cubic perovskite cesium calcium chloride
functional: HSE06 hybrid DFT
calculated smallest direct gap: 6.98 eV